Compound	Symmetry	Theory	Result
Mg₁₅Sn	P6̄m2	r2SCAN meta-GGA	ΔEf -0.02 eV atom⁻¹
Ru₂RhGa₃	P4/mmm	r2SCAN meta-GGA	density of states at the Fermi level 0.60 per eV per atom
RbMgAsS₃	P2₁/m	r²SCAN+rVV10	hole eff. mass (b direction) 0.44 m0; m* of holes at 6° from the a-axis 3.7 m0; hole effective mass at 6° from the c* axis 20 m0
RhPoCl	C2/m	r²SCAN+rVV10	calculated Eg^dir 0.91 eV; calculated band gap in the presence of spin-orbit coupling 0.71 eV
CdBeS2	I-42d	r2SCAN meta-GGA	Cd-site Vzz 6.40 ×10²¹ V/m²; EFG asymmetry parameter η at the Cd site 0.00; Be-site Vzz -0.042 ×10²¹ V/m²; EFG asymmetry parameter η at the Be site 0.00; Be quadrupolar coupling constant CQ (absolute value) 0.054 MHz; frequency of the uppermost Be NQR line 0.027 MHz
Ba₃La₃YTe₈	R3̄m	HSE06 hybrid DFT	calculated energy gap 0.00 eV
SrCuInSe3	P21/m	r²SCAN+rVV10	mean Sr Bader volume 19.3 Å^3; mean Cu Bader volume 13.4 Å^3; mean In Bader volume 16.5 Å^3; mean Se Bader volume 32.0 Å^3
Ta₃VGa₂C₂	P3m1	r2SCAN meta-GGA	PDOS(EF) of tantalum 5d orbitals per eV per atom of Ta 0.53; PDOS(EF) of vanadium 3d orbitals per eV per atom of V 1.01; PDOS(EF) of gallium 4s orbitals per eV per atom of Ga 0.006; PDOS(EF) of gallium 4p orbitals per eV per atom of Ga 0.12; PDOS(EF) of carbon 2p orbitals per eV per atom of C 0.058
Sr₂GeP₂	P2₁/c	r²SCAN+rVV10	Ge-site Vzz 11.5 ×10²¹ V/m²; EFG asymmetry parameter η at the Ge site 0.45; Ge quadrupolar coupling constant CQ (absolute value) 54.5 MHz; frequency of the uppermost Ge NQR line 8.92 MHz
Sr₂PdPt₃As₄	P4̄m2	r2SCAN meta-GGA	CIELAB lightness L* 74; CIELAB a* 5; color parameter b* 19; metric chroma C*ab 19
Ca₂Pd₄AlGe₃	P4̄m2	r2SCAN meta-GGA	Ca-site Vzz 0.83 ×10²¹ V/m²; EFG asymmetry parameter η at the Ca site 0.82; Ca quadrupolar coupling constant CQ (absolute value) 0.822 MHz; frequency of the uppermost Ca NQR line 0.163 MHz; Al-site Vzz -1.49 ×10²¹ V/m²; EFG asymmetry parameter η at the Al site 0.00
Na₅CuO₂S	P4/mmm	r2SCAN meta-GGA	Cu-site Vzz -9.46 ×10²¹ V/m²; EFG asymmetry parameter η at the Cu site 0.00; Cu quadrupolar coupling constant CQ (absolute value) 50.3 MHz; frequency of the uppermost Cu NQR line 25.2 MHz; O-site Vzz 5.17 ×10²¹ V/m²; EFG asymmetry parameter η at the O site 0.00
SrPd₄Zn₈	I4/mmm	r2SCAN meta-GGA	volume 16.2 A^3/atom
Ti₂NbAuC	P4/mmm	r2SCAN meta-GGA	density of states at the Fermi level 0.77 per eV per atom
Tl₂PdBrCl₃	Amm2	r²SCAN+rVV10	volume 30.4 A^3/atom
Fr₂LiInAs₂	Ibam	r²SCAN+rVV10	mean Fr Bader volume 42.4 Å^3; mean Li Bader volume 4.2 Å^3; mean In Bader volume 21.6 Å^3; mean As Bader volume 40.3 Å^3